At the r²SCAN level, interstitial carbon close to the interface of nitridated SiO$_{2}$ on the polar faces of 4H-SiC (5.6 Å into the amorphous SiO2 from interface 2, the C face, (000-1), of 4H-SiC against nitrided SiO2, bonded to 2 O + 1 Si at charge +2, bonded to 1 O + 2 Si at charge -2) (remark: one site in one model; a metastable level in HSE06; not converged with the cell's size; the same calculation in HSE06 missed its lab check) shows a thermodynamic charge-state transition energy (+2/+1) measured from the valence band top of 4H-SiC of 0.68 eV.